* (110)-oriented Si with an otherwise H-saturated surface, reaction SiH2CH3* + H* → SiH2* + CH4(g) (elimination from an adsorbed fragment; the group's CH3 leaves with the other site's H) at two bonded surface atoms (Si-SiH2CH3 and Si-H), 1.25 nm² surface cell: r²SCAN+rVV10 TS bond length of the new C-H bond 1.22 Å, saddle-point distance R(Si···C) of the bond broken in the reaction 2.19 Å, saddle-point distance R(Si···H) of the bond broken in the reaction 2.14 Å, lower bound on the magnitude of the unstable-mode frequency at the transition state 369 1/cm
* CH3NH2* dissociation to CH3* and NH2* on the silicon-terminated hexagonal MoSi2(10-11) surface: harmonic transition-state theory on optB88-vdW//rev-vdW-DF2 (remark: the same calculation in rev-vdW-DF2 missed its lab check on barriers) log10 k_fwd (s⁻¹) at 200 °C -8.0, log10 k_fwd (s⁻¹) at 300 °C -4.3, log10 k_fwd (s⁻¹) at 400 °C -1.8, log10 of the reverse reaction rate per site in s⁻¹ at unit coverages and 300 °C -14.4, log10 of the reactive sticking coefficient at 300 °C -11.0
* dissociation of adsorbed RhI3 into adsorbed RhI2 and I on Rh(111): harmonic transition-state theory on optB88-vdW//rev-vdW-DF2 (remark: the same calculation in rev-vdW-DF2 missed its lab check on barriers) log10 k_fwd (s⁻¹) at 200 °C 10.7, log10 k_fwd (s⁻¹) at 300 °C 11.0, log10 k_fwd (s⁻¹) at 400 °C 11.3, log10 of the reverse reaction rate per site in s⁻¹ at unit coverages and 300 °C 10.7, log10 of the reactive sticking coefficient at 300 °C 0.0
* (0001) surface of β-Si3N4 bearing 6.0 NH2 and 6.0 NH per square nanometer, gain peak (mostly the symmetric N-H stretch of hydrogen-bonded NH2 bonded to two Si) in the infrared difference spectrum (after less before, reacting groups only, field normal to the surface, 20 cm-1 line width) of the step N-MoCl4* + NH3 → N-MoCl3(NH2)* + HCl (earlier: MoCl5 binds at N-H and loses Cl as HCl; one surface proton had also moved), 1.5 nm² supercell: r²SCAN+rVV10 (remark: such values missed their lab check in r2SCAN+rVV10; the product may have lower forms) harmonic vibrational frequency 2971 1/cm
* N adatom on the Al-terminated Al3Ta(110) surface, N areal density 1.4 nm⁻², minimum-energy site: rev-vdW-DF2 height h of N above the top atoms of the bare surface 0.56 Å, shortest N–Al distance 1.84 Å, shortest N–Ta distance 2.04 Å, Bader net atomic charge Q(N) -1.92 e
* ZrSiO4 (I41/amd), B at an interstitial site, most stable configuration on the diffusion path: hybrid DFT (HSE06) (remark: not checked against measurements) lowest of the three principal elastic dipole components, charge +3, Fermi level pinned to the VBM (positive = lattice dilation) 2.6 eV, middle eigenvalue of the elastic dipole tensor, charge state +3, EF at the valence band maximum (positive for lattice expansion) 7.9 eV, most positive principal value of the elastic dipole tensor for charge state +3, Fermi level pinned at the VBM (positive for an expansive defect) 13.3 eV
* (101) surface of α-cristobalite SiO2 with a single-silanol density of 4.9 nm⁻², Zr atom (in C7H13N2Zr; bonded to 2 N and 5 C, and to O of the surface) of the adsorbed product of the step O-Zr(C5H5)(NMe2)2* + NH3 → O-Zr(C5H5)(NH2)(NMe2)* + HNMe2 (earlier: ZrCp(NMe2)3 binds at O-H and loses NMe2 as HNMe2), 0.61 nm⁻² coverage: HSE06 ΔSCF on r²SCAN+rVV10 geometries (remark: not checked against measurements; the product may have lower forms; less sure for a transition metal in a compound) core-level Zr 3d5/2 binding-energy shift (relative to Zr bonded to 3 N and 5 C in gaseous ZrCp(NMe2)3) 1.04 eV
* SiHMe3 adsorbed on bare α-Al2O3(0001), coverage 0.73 per nm², reacted: split into SiC2H7 (on Al and O) and CH3 (on Al), 1 Si-C bond opened: ωB97M-V//r²SCAN+rVV10 (remark: not checked against measurements; other products may be lower) reactive adsorption energy relative to the gas-phase molecule (negative = exothermic) -1.29 eV
* rutile SnO2, O interstitial, charge +1, spin 1/2, about C1 symmetry, nucleus: Sn with 6 O at 1.96 to 2.11 Å, 2.11 Å from the atom with the most spin: DD-PBE0 on HSE06 geometries atomic spin population (Voronoi partitioning) 0.000 electrons
* interstitial O atom in the vicinity of the a-Al2O3/a-InGaZn4O7 interface, 0.3 Å into the amorphous Al2O3 from interface 2, bonded to 1 Al + 1 O at charge 0, bonded to 2 Al + 1 Ga at charge -2: DFT (r2SCAN) (remark: one site in one model; not converged with the cell's size; the same calculation in HSE06 missed its lab check) 0/-2 trap level above the valence band edge of amorphous InGaZn4O7 0.68 eV
* Mo3Se4 (R-3), geometry optimized at the r²SCAN level: DFT (PBEsol) G/A (ballistic) across (0001) 0.100 ×10¹⁵ S/m², G/A (ballistic) across (10-10) 0.129 ×10¹⁵ S/m², G/A (ballistic) across (11-20) 0.128 ×10¹⁵ S/m², G/A (ballistic) across (10-11) 0.117 ×10¹⁵ S/m²
* wurtzite GaN doped with 16.7% La on the cation sites, (0001) film, +3% biaxial strain, one Ga40La8N48 SQS: DFT (PBEsol) (remark: the same calculation in r2SCAN+rVV10 missed its lab check) high-frequency dielectric constant perpendicular to the c axis 7.08, ε∞ parallel to c 7.00
* H atom loss from gaseous V(O)H3 to form V(O)H2: CCSD(T)//ωB97X-D3(BJ) (remark: not checked against measurements; some of this molecule's thresholds have a large triples correction) bond cleavage energy at 0 K 2.27 eV
* Mo(NH3)(CO)2* decomposition to Mo(NH2)(CO)2* + H* over Mo/N-terminated β-Mo2N(001): harmonic transition-state theory on r²SCAN+rVV10//rev-vdW-DF2 (remark: the same calculation in rev-vdW-DF2 missed its lab check on barriers; the surface itself rearranges) log10 k_fwd (s⁻¹) at 200 °C 1.1, log10 k_fwd (s⁻¹) at 300 °C 2.8, log10 k_fwd (s⁻¹) at 400 °C 4.1, log10 of the reverse reaction rate per site in s⁻¹ at unit coverages and 300 °C -2.6
* NiSi(010) (bare, space group Pnma, shortest axis b), tricarbonyl(trimethylenemethane)ruthenium adsorbed on a full inhibitor layer of aniline (bound by aniline → C6H6N* + H*; 2.7 per nm²), 1.13 nm² surface unit cell: transition-state theory on rev-vdW-DF2//r²SCAN+rVV10 (remark: not checked against measurements; the slab has a lower form; with estimated vibrations) activation energy for molecular desorption from the Arrhenius equation at 250 °C 0.56 eV, log10(k_des/s⁻¹) for molecular desorption at 150 °C 10.9, log10(k_des/s⁻¹) for molecular desorption at 250 °C 12.2, log10(k_des/s⁻¹) for molecular desorption at 350 °C 13.0
* Br in place of one Cu atom in the top plane of the Cu(111) surface, Br relaxes off the site: rev-vdW-DF2 (remark: this method missed its lab check on pure metals) substitutional formation energy E_f (μ_Br from gaseous HBr minus 1/2 H2, μ_Cu from bulk solid Cu) -0.84 eV, E_segr from a like site at 4.1 Å depth to this site (negative if exothermic) -3.04 eV